Computed values

## SnSi₃O₆ (No. 146), R3 chemical order, 50% hetero-pairs
MACE-MPA-0 (machine-learned potential) results
remark: doubtful: it includes the strain energy of another functional's geometry
E_rel (reference: R3 ordering, 46% unlike pairs): -226.8 meV per atom